crystal  symmetry  system  theory  result
monoclinic Ti<sub>4</sub>Nb<sub>2</sub>C<sub>3</sub>Sb<sub>3</sub>  #15  121Sb Mössbauer spectrum  r²SCAN  mean isomer shift against InSb 0.27 mm/s
glaserite-type Na<sub>2</sub>BaMg(PO<sub>4</sub>)<sub>2</sub>  #164  -  r²SCAN  gap slope with pressure 72.9 meV/GPa; calculated gap slope with log volume -6.49 eV; calculated least direct gap slope with log volume -5.80 eV; hydrostatic bulk modulus 89.0 GPa